Sb at the coincidence interface of Mo(110) with Ru(0001), most stable site, one solute atom per 1.05 nm², matched at 15:16 surface cells, rotated by 24.7°, Ru strained by 3% and 0.9% | r2SCAN (remark: an idealized interface, with no sites tried inside the Ru) | shortest Sb-Ru distance from the solute 2.54 Å | shortest Sb-Mo distance from the solute 2.72 Å | Bader charge of the Sb solute -0.30 e | Voronoi volume of the Sb solute 16.9 Å³